Simulation summary

* MgAg₂Cu (I4̄m2), point defect Hᵢ⁰, 36 atoms per supercell: HSE06 average DOS within approximately ±0.4 eV of the Fermi level 0.230 states/eV per atom
* aluminium(001) (P4₁32), slab thickness = 8.7 Å: PBEsol WF 4.15 eV [measured: Al (fcc, Fm-3m): work function = 4.41 eV ((001) face)]
* MnB2 (P6/mmm), Ga substituting for B, 1 in 16: PET-OMat-S (machine-learned potential) energy of substitution 3.37 eV
* L10 NbIr, point defect Na(Nb), substitution level 1/16: PBEsol average DOS within approximately ±0.4 eV of the Fermi level 0.849 states/eV per atom
* Mg₄Pt₂PdAu(101̄0) (R3̄m), slab thickness = 6.5 Å: BEEF-vdW average DOS within approximately ±0.2 eV of the Fermi level 0.321 states/eV per atom
* lakargiite (calcium zirconium trioxide), (001) surface, slab thickness = 8.3 Å: MS1 E_vac − E_CBM 1.67 eV
* InSiTe₃ (P3̄1m), two-dimensional (2D) nanosheet, 2L: HSE12s theoretical VBM–CBM gap 1.27 eV
* fluorite-type PtSn₂(110), slab thickness = 6.8 Å: LDA average DOS within approximately ±0.2 eV of the Fermi level 0.639 states/eV per atom